Compound; Space group; System; Method; Remark; Result
amorphous Al2O3 film surface with an areal OH density of 7.2/nm²; -; "MoO2Cl2 adsorbed on a full inhibitor layer of HCOOH (bound by HCOOH + OH* → CHO2* + H2O; 4.5 per nm²), less one molecule per cell,, simulation cell cross-section 1.11 nm²"; transition-state theory on ωB97M-V//r2SCAN+rVV10; "not checked against measurements; one patch of a glass that a learned potential made; the slab has a lower form; with estimated vibrations"; "Arrhenius E_a for molecular desorption at 400 °C 0.73 eV; log10(k_des/s⁻¹) for molecular desorption at 250 °C 10.2; log10(k_des/s⁻¹) for molecular desorption at 400 °C 11.8; log10(k_des/s⁻¹) for molecular desorption at 550 °C 12.8"
(0001) surface of α-quartz (SiO2) with 9.7 geminal silanol groups per nm²; -; "surface O atom (bonded to Si, and to Hf of the adsorbate; accepting an H bond from O; 0.4 Å above the adsorbate-free surface's top heavy atom) beside reacted HfCp(NMe2)3 (turned into C11H25HfN3 (with H2 from the slab, on O)), θ = 0.70 nm⁻²"; r2SCAN on r2SCAN+rVV10 geometries; other products may be lower; "Bader effective charge of oxygen in the ground state -1.47 e; final-state Bader charge of O, including the core-hole charge -0.85 e"
amorphous indium zinc oxide with an atomic In:Zn ratio of 1:3; -; "H atom (neighbours Zn at 1.65 Å (which has 4 O), Zn at 1.68 Å (3 O); nearest O at 2.53 and 2.75 Å) at an O vacancy holding one H (charge -1; as H on metal; the missing O was bonded to 4 Zn; nearest metals Zn at 1.3 Å, Zn at 1.7 Å, Zn at 1.7 Å, Zn at 2.8 Å and In at 3.3 Å)"; HSE06 on r2SCAN geometries; "such values missed their lab check, which had only other elements; a learned potential made the glass; it may ionize in a larger cell; metals trap two of the electrons, and in HSE06 such forms are almost never as stable as charge +1; includes a lasting rearrangement of the glass"; "²H quadrupole coupling constant C_Q 0.066 MHz; η (EFG) 0.43"
Sc/1T-ZrS2 monolayer with one upper-face S monovacancy (one Sc atom, no substrate); -; initial adsorption site, atom arriving from below; r2SCAN+rVV10; the spin state depends on the k-mesh; "m_Hirshfeld(Sc) 0.03 μ_B; net spin moment 1 μ_B"
bare cubic TaN(100), distorted; -; "surface Ta atom (bonded to 5 N, and to S of the adsorbate; 0.6 Å below the adsorbate-free surface's top heavy atom) beside intact adsorbed EtSH, coverage 0.65 per nm²"; r2SCAN on r2SCAN+rVV10 geometries; "the thin slab distorts; the surface is metastable, as it has a lower form"; "Bader effective charge of tantalum in the ground state 1.83 e; final-state Bader charge of Ta, including the core-hole charge 1.33 e"
the gas-phase dissociative ionization e⁻ + TeEtCl → TeCl⁺ + C2H5 + 2 e⁻; -; -; CCSD(T)//ωB97X-D3(BJ); not checked against measurements; thermochemical threshold at 0 K 11.03 eV
Cu; Fm-3m; in tension along [100], other stresses relaxed; r²SCAN; past the first instability in r2SCAN; "E_strain at tensile strain ε = 10% 34.2 meV per atom; E_strain at tensile strain ε = 12.5% 54.0 meV per atom; E_strain at tensile strain ε = 15% 78.0 meV per atom; E_strain at tensile strain ε = 17.5% 106.3 meV per atom; E_strain at tensile strain ε = 20% 138.2 meV per atom; E_strain at tensile strain ε = 22.5% 173.4 meV per atom"
the aqueous conversion of [NbO(NO3)(OH)2(H2O)2] (distorted octahedral, singlet, ligand bound by 1 O) to [NbO(NO3)(OH)2(H2O)2] (pentagonal bipyramidal, singlet, ligand bound by 2 O); -; ligand, in any protonation state: nitrate; LC-ωPBE-D3(BJ)/SMD//B3LYP-D4 with no outer waters; not checked against measurements; standard Gibbs energy difference (products − reactants) at 25 °C 18.1 kJ mol⁻¹
a-In2O3; -; "In atom (neighbours O at 2.02, 2.11, 2.16, 2.20 and 2.47 Å; nearest metal In at 3.12 Å; 2.2 Å from the defect) at an O vacancy (charge +2; the missing O was bonded to 4 In; nearest metals In at 2.2 Å, In at 2.5 Å, In at 2.9 Å, In at 3.0 Å and In at 3.6 Å)"; LAK on r2SCAN geometries; "such values missed their lab check, which had only other elements; a learned potential made the glass"; "¹¹⁵In quadrupole coupling C_Q (eQV_zz/h) -349 MHz; η (EFG) 0.57"
amorphous In-Ga-Zn oxide (In:Ga:Zn = 1:1:4); -; "Zn atom (bonded to 4 O; 2.85 Å from the defect) at an O vacancy holding one H (charge +1; as H on metal; the missing O was bonded to 1 Ga and 2 Zn; nearest metals Ga at 1.7 Å, Zn at 1.9 Å, Zn at 2.9 Å, Ga at 3.4 Å and Zn at 3.4 Å)"; HSE06 on r2SCAN geometries; "such values missed their lab check; a learned potential made the glass; the sign means little, as η is near 1"; C_Q (e²qQ/h) of ⁶⁷Zn 39.1 MHz
cyclo[C(CHCH3)CHCHCHCH] adsorbed on Al-terminated RuAl(100); -; -; r2SCAN+rVV10//rev-vdW-DF2; the same calculation in rev-vdW-DF2 missed its lab check on binding energies; "G_ads (harmonic), 10 Pa, 200 °C -1.22 eV; G_ads (harmonic), 10 Pa, 300 °C -0.93 eV; G_ads (harmonic), 10 Pa, 400 °C -0.64 eV"
otherwise H-covered GaN(0001), strained by −3.0% in its plane; -; reaction NH2* + H* → NH3(g) (recombinative desorption) at two neighbouring top atoms (Ga-NH2 and Ga-H), H on three top atoms in four, 0.99 nm² cell; r2SCAN+rVV10; the surface rearranged as it relaxed; "Bader atomic charge Q(H) of the reacting atom in the transition-state structure 0.13 e; Bader atomic charge Q(N) of the reacting atom in the transition-state structure -1.21 e"